formula & functional & remark & thermochemical reaction threshold ΔE(0 K) [eV] \\
\hline
dissociative ionization of gaseous H$_2$S into SH + H⁺ + 2 e⁻ by electron impact & r²SCAN-D4//ωB97X-D3(BJ) & not checked against measurements & 17.37 \\